Simulation summary

SOGGA run on (110) MnP-type palladium monogermanide surface [Pnma, orthorhombic], film thickness 7.6 Å (remark: doubtful: it includes the strain energy of another functional's geometry) finished: surface formation energy = 1.5 J m-2